Calculated properties

Formula; Symmetry; Method; Density of states within about 0.2 eV of the Fermi energy [states/eV per atom]
Ni4GeSn; P-6m2; DFT (r2SCAN); 0.593